Calculated properties

Mn$_2$OSe (#115) was studied in DFT-PBEsol, where its cell volume per atom equals 16 Å³/atom.
Within DFT-PBEsol, Ni2InBi (P4mm) (at 16 GPa) is found to have a cell volume per atom of 15 Å³/atom.